Calculated properties

| Formula | System | Theory | Remark | Result |
|---|---|---|---|---|
| bare wurtzite ZnO(10-10) surface | surface Zn atom (bonded to 3 O, and to S of the adsorbate; 0.2 Å above the adsorbate-free surface's top heavy atom) beside reacted EtSH (split into C2H5S (on Zn) and H (on O)), adsorbed at a surface density of 0.75 × 10¹⁴ per cm² | r2SCAN ΔSCF on r2SCAN+rVV10 geometries | its lab check passed, but had no case like this; other products may be lower | Zn 2p3/2 core-level shift with respect to the substrate line -0.10 eV; Zn 2p3/2 initial-state shift vs. the substrate line 0.09 eV; screening component of the substrate-referenced zinc 2p3/2 binding-energy shift -0.19 eV |
| 4H-SiC slab with a bare (11-20) face | Zn atom (in C2H5Zn; bonded to C, and to 2 C and 2 Si of the surface) of reacted ZnEt2 (split into C2H5Zn (on C and Si) and C2H5 (on Si)), adsorbed at a surface density of 0.93 × 10¹⁴ per cm² | r2SCAN ΔSCF on r2SCAN+rVV10 geometries | not checked against measurements; other products may be lower | Zn 2p3/2 BE shift referenced to Zn bonded to 2 C in the free diethylzinc molecule -0.74 eV; initial-state part of the Zn 2p3/2 shift (relative to Zn bonded to 2 C in gaseous ZnEt2) 1.34 eV; final-state (screening) part of the Zn 2p3/2 shift (relative to Zn bonded to 2 C in gaseous ZnEt2) -2.08 eV |